Simulation summary

We ran r2SCAN+rVV10 on the SnS-type GeSe monolayer (at +1% biaxial strain, uniform polarization reversal at fixed lattice, at the transition state) (remark: not checked against measurements) and found that its shortest Ge-Se distance (Ge with 5 neighbors) is 2.47 Å and its longest Ge-Se distance (Ge with 5 neighbors) is 3.44 Å.